Simulation summary

1. gaseous GeH2Br, name: bromogermyl radical: r2SCAN-D4//ωB97X-D3(BJ) (remark: not checked against measurements) vertical ionization energy 8.85 eV, adiabatic ionization energy 7.99 eV, vertical electron affinity 1.51 eV, adiabatic electron affinity 2.32 eV, anion vertical detachment energy 2.86 eV
2. single gas-phase pair of neutral Se and Pt atoms, lowest state found, referenced to the free atoms: scalar-relativistic ωB97M-V (remark: not checked against measurements; lacks spin-orbit coupling, which matters here) interaction energy (1.1 Å apart) 130.8 eV, interaction energy (1.2 Å apart) 80.16 eV, interaction energy (1.3 Å apart) 48.58 eV, interaction energy (1.4 Å apart) 28.65 eV, interaction energy (1.5 Å apart) 15.97 eV, interaction energy (1.6 Å apart) 7.903 eV
3. α-Al2O3 (R-3c), Mg on Al's site next to interstitial H, in its lowest form at each charge: r²SCAN (remark: the supercell may bias an open shell's anisotropy; not checked against measurements) lowest principal value of the elastic dipole (positive if it expands the crystal) (charge +2, Fermi level at the valence band top) 9.3 eV, middle principal value of the elastic dipole (positive if it expands the crystal) (charge +2, Fermi level at the valence band top) 11.7 eV, highest principal value of the elastic dipole (positive if it expands the crystal) (charge +2, Fermi level at the valence band top) 24.6 eV
4. glassy InGaZnO$_4$, O atom (bonded to 2 In, 1 Ga and 1 Zn at 1.89 to 2.37 Å), defect-free, melt-quenched sample 7: HSE06 on r2SCAN geometries (remark: such values missed their lab check; a learned potential made the glass) quadrupole coupling C_Q of ¹⁷O -2.68 MHz
5. gas-phase reaction SiF(CH3)3 → C2H6 + SiFCH3: ωB97M-V//PBE0-D3(BJ) (remark: not checked against measurements) reaction enthalpy at 298 K 247.6 kJ/mol
6. the gas-phase dissociative electron attachment e⁻ + NiF(acac) → Ni(acac)⁻ + F, acac: acetylacetonato: ωB97M-V//ωB97X-D3(BJ) (remark: not checked against measurements) thermochemical threshold energy at 0 K 4.41 eV
7. NH on tetragonal MoSi$_2$(112) with Si termination: rev-vdW-DF2 net Bader charge on the adsorbate -1.42 e, work function change on adsorption (one adsorbate per 1.24 nm²) -0.26 eV, highest harmonic wavenumber of the adsorbate 3415 cm-1
8. Sn-doped t-HfO$_2$ (P42/nmc) with 6.25% cation substitution and 1.56% of O sites vacant, the vacancies left uncompensated, unstressed, disorder represented by a single Hf$_{30}$Sn$_2$O$_{63}$ quasirandom cell: HSE06 (remark: the same calculation in r2SCAN+rVV10 missed its lab check; the tetragonal cell is distorted, and is tetragonal only on average) mean static permittivity (at fixed strain) 38.7, lowest principal static permittivity (at fixed strain) 18.9, middle principal static permittivity (at fixed strain) 43.1, highest principal static permittivity (at fixed strain) 54.1
9. gaseous B(OH2), name: aquaboron: B2GP-PLYP-D3(BJ)//ωB97X-D3(BJ) (remark: not checked against measurements) anion vertical detachment energy (the anion is in loosely held pieces) 2.57 eV
10. N(CH$_3$)$_2$ adlayer on the Si-terminated NbSi$_2$(10$\bar{1}$2) surface, slab cell with a surface area of 1.53 nm²: rev-vdW-DF2 (remark: not checked against measurements; the surface itself rearranges; a forced packing, past saturation; may be far too high, as forms that rebuild the surface were set aside) mean formation energy per adsorbate (7.8 per nm², against CH4(g), NH3(g) and H2(g)) 2.71 eV
11. amorphous indium gallium zinc oxide with an atomic ratio of In:Ga:Zn = 3:1:1, In atom (bonded to 5 O; to 6 O without the defect; 2.45 Å from the defect) at an O vacancy holding two H (charge +2; as one H on metal and a hydroxyl; the missing O was bonded to 2 In and 2 Zn; nearest metals In at 2.0 Å, Zn at 2.2 Å, In at 2.4 Å, Zn at 2.7 Å and Zn at 3.1 Å): r²SCAN (remark: not checked against measurements; a learned potential made the glass; without the cell's charged background, about 0.2 eV higher per unit of positive charge; with the core hole its sign may differ) initial-state In 1s binding-energy shift (relative to its element's mean in the defect-free film) 0.47 eV, initial-state In 1s binding-energy shift (relative to the same atom without the defect) 0.48 eV
12. a-TiO$_2$ with an OH site density of 4.1 sites/nm², reaction HfCp2Cl2 → Hf(C5H5)2Cl* + Cl* (HfCp2Cl2 = dichlorobis(cyclopentadienyl)hafnium), lateral cell area 1.46 nm², under 10 Pa of gas: transition-state theory on r2SCAN+rVV10 (remark: this method missed its lab check on sticking probabilities; one patch of a glass that a learned potential made; the product can fall back, so it assumes a further step that takes 1 s) log10 of the net rate per site in s⁻¹, ignoring competing reactions (150 °C) 0.6, log10 of the net rate per site in s⁻¹, ignoring competing reactions (250 °C) -1.8, log10 of the net rate per site in s⁻¹, ignoring competing reactions (350 °C) -3.9, log10 of the net rate per site in s⁻¹, ignoring competing reactions (450 °C) -5.4
13. polar o-ZrO$_2$ co-doped on the cation sublattice with Sc (6.25%) and V (6.25%), unstressed, disorder represented by a single Zr$_{28}$Sc$_2$V$_2$O$_{64}$ quasirandom cell: r2SCAN+rVV10 (remark: not checked against measurements) lattice constant a 5.298 Å, lattice constant b 5.037 Å, lattice constant c 5.075 Å
14. the gas-phase ion-pair formation e⁻ + TeOF3 → TeF3⁺ + O⁻ + e⁻: r2SCAN-D4//ωB97X-D3(BJ) (remark: not checked against measurements) thermochemical threshold energy at 0 K 10.17 eV
15. gaseous AlMe(OH2), name: aqua(methyl)aluminium: B2GP-PLYP-D3(BJ)//ωB97X-D3(BJ) (remark: not checked against measurements) vertical ionization energy 6.76 eV, adiabatic ionization energy 6.44 eV
16. cubic iridium (No. 225), randomly located carbon interstitial defects (C_i), N$_{defects}$/N$_{sites}$ = 2.9/100: LDA on PBEsol geometries density of states at the Fermi level 0.90 states/(eV atom)
17. InGaZnO$_4$ (space group R3m) with 6.25% Al substitution on the In sublattice (7.7×10²⁰ cm⁻³), non-SOC calculation, crystal with distinct Ga and Zn layers, ordered array of charge-neutral dopants, undoped lattice constants from r2SCAN: TASK on r2SCAN geometries (remark: not checked against measurements) dopant scattering potential for electrons (rms matrix element times cell volume, between states 0.60 Å⁻¹ apart and 1.09 eV from the band edge) 55 eV Å³
18. the hcp Ru(0001) / D513 Ni2Al3(11-20) junction, listed from the bottom up, matched at 11:2 surface cells, strained by up to 2.3%, each crystal's close-packed rows turned from the last one's by 2°: r2SCAN + Landauer transport (remark: this method missed its lab check on sharp joins of pure metals; an idealized interface) specific resistance 2.49 fΩ m², mean electron reflection probability (incident from the lower Ru) 84.1 %, mean electron reflection probability (incident from the upper Ni2Al3) 51.1 %, Landauer conductance per area 0.2716 ×10¹⁵ S/m²
19. gallium mononitride, Zn substitutional on Ga, charge 0, spin 1/2, about Cs symmetry, nucleus: Ga with 4 N at 1.93 to 1.95 Å, 1.95 Å from the atom with the most spin: DD-PBE0 on HSE06 geometries quadrupole coupling eQVzz/h of ⁶⁹Ga 6.98 MHz, net spin on the atom (in its Voronoi cell) -0.003 electrons
20. HfO$_2$ in space group Pca2₁ (No. 29), (101) layer strained biaxially by -2%, no domain walls, long axis as 1 and polarization direction as 3, fluorite taken as the nonpolar reference: r2SCAN+rVV10 (remark: not checked against measurements) elastic constant C11 454 GPa, elastic constant C22 414 GPa, elastic constant C33 412 GPa, elastic constant C23 143 GPa, elastic constant C13 138 GPa, elastic constant C12 191 GPa
21. amorphous In-Zn oxide (In:Zn = 1:1), In atom (bonded to 6 O at 2.12 to 2.55 Å), defect-free, quenched sample 4: LAK on r2SCAN geometries (remark: such values missed their lab check, which had only other elements; a learned potential made the glass) quadrupole coupling C_Q of ¹¹⁵In -162 MHz
22. single gas-phase pair of neutral Ti and Ir atoms, energies in the center-of-mass system, classical scattering by the repulsive branch of the lowest state identified: scalar-relativistic ωB97M-V (remark: not checked against measurements) momentum-transfer cross section (at 100 eV) 3.97 Å², momentum-transfer cross section (at 300 eV) 2.63 Å², momentum-transfer cross section (at 1000 eV) 1.53 Å², momentum-transfer cross section (at 3000 eV) 0.824 Å²
23. rs-Al$_{0.83}$Sc$_{0.17}$N with 16.7 cation% Gd, unstressed, disorder represented by a single Al$_{32}$Sc$_8$Gd$_8$N$_{48}$ quasirandom cell: HSE06 on r2SCAN+rVV10 geometries (remark: this method missed its lab check; 4f levels left out) calculated band gap (counting any defect levels) 2.13 eV
24. gas-phase dissociation PhNO2⁻ → C6H4NO2⁻ (SMILES O=[N+]([O-])c1[c]cccc1) + H, parent molecule: nitrobenzene: ωB97M-V//ωB97X-D3(BJ) (remark: not checked against measurements) dissociation energy at 0 K 3.89 eV
25. beta-Si3N4 (P63/m), interstitial H next to interstitial H, charge -1, spin 1/2, about Cs symmetry, nucleus: Si with 4 N at 1.70 to 1.74 Å, 3.13 Å from the atom with the most spin: DD-PBE0 on HSE06 geometries (remark: this charge is never the stable one; the isotropic part lacks core polarization) isotropic ²⁹Si hyperfine coupling a -114 MHz, axial ²⁹Si hyperfine coupling b (A∥ = a + 2b) -6.46 MHz
26. a 6-atom Ta cluster on bare TiN(111), ending in Ti, lowest flat-lying form: PBEsol (remark: the slab's magnetism may be an artefact) shortest Ta-Ta distance within the cluster 2.54 Å, shortest distance to a surface Ti atom 2.54 Å, net Bader charge on the cluster -2.79 e, net Hirshfeld spin moment on the cluster 0.0 μB, adhesion energy against the free cluster frozen in this shape (positive if bound) 21.46 eV
27. thermal-mode ALD Rh on Rh(111) (precursor: RhH(CO)$_4$, co-reactant: H$_2$), doses: 10 Pa for 2 s then 100 Pa for 10 s, with 5 s purges: a mean-field microkinetic model on optB88-vdW//rev-vdW-DF2 (worse than guessing on published processes) (remark: this model missed its lab check; the model has no sink for the precursor's carbon, so any that stays limits growth) lowest temperature of the ALD window (scanned from 50 to 400 °C) 50 °C
28. reaction Ru(C2H5)(Cp)* → Ru(C2H5)* + (Cp)* on Ru(10-15): harmonic transition-state theory on rev-vdW-DF2 (remark: this method missed its lab check on barriers) log10 of the forward rate constant in s⁻¹ (200 °C) 11.5, log10 of the forward rate constant in s⁻¹ (300 °C) 11.8, log10 of the forward rate constant in s⁻¹ (400 °C) 12.0, log10 of the backward rate constant in s⁻¹ (300 °C, per site at unit coverages) 7.5
29. OH-terminated α-cristobalite SiO$_2$(101) with 4.9 single Si-OH groups per nm², band of the Si-O stretch of O bonded to Hf and Si (mixed with the Hf-O stretch of O bonded to Hf and Si; one mode per cell) at the reacting site before the step Hf-O-H* + ZrCl4 → Hf-O-ZrCl3* + HCl (earlier: HfCl4 binds at O-H and loses Cl as HCl, then H2O replaces the grafted group's Cl with OH, releasing HCl (three times)), 1.6 nm² per periodic cell: r2SCAN+rVV10 mean length of the stretching bonds 1.608 Å, Cartesian force constant between the bond's two atoms (along the bond) 26.6 eV/Å², share of the named motion in the band 49 %
30. gas-phase dissociation SbCl2(OMe) → SbCl(OMe) + Cl: ωB97M-V//ωB97X-D3(BJ) (remark: not checked against measurements) bond dissociation energy at 0 K 3.55 eV
31. aqueous cleavage of the Si-H bond of Si-H on the dimer of a nine-atom cage cut from Si(100) and capped with H (a cluster model of silicon) by F⁻, associative pathway, 3 additional explicit waters, etchant concentration 1 mol/L: PBE0-D3(BJ)/SMD//B3LYP-D4 (remark: this method missed its lab check; the change with temperature is unreliable; B3LYP-D4 and ωB97M-V disagree, so the saddle may be misplaced; a lower path may exist) log10 of the Eyring rate per bond in s⁻¹ (80 °C, 1 mol/L of etchant) -10.6
32. polar dissociation of an isolated CFCl$_2$Br molecule to CFCl$_2$⁺ and Br⁻ by electron impact: ωB97M-V//ωB97X-D3(BJ) (remark: not checked against measurements) thermochemical threshold energy at 0 K 7.35 eV